Simulation summary

## Au3Cu13 (Amm2), Ga incorporated on the Au sublattice (Ga_{Au}) (next to 2 Au and 10 Cu), 1 out of 6
BEEF-vdW results
remark: doubtful: it includes the strain energy of another functional's geometry
substitution energy: -0.4 eV

## Tl2ZrF6 (P-3m1), Cd substituting for Tl, 1 in 6
HSE06 results
substitution energy: 1.7 eV

## Rb2ZnPo2 (Ibam), B substituting for Zn, 1 in 6
HSE06 results
remark: doubtful: it includes the strain energy of another functional's geometry
substitution energy: 4.0 eV

## CoSi4 (P3121), As incorporated on the Si sublattice (As_{Si}) (site 2 of 3), 1 out of 24
r2SCAN results
substitution energy: 0.2 eV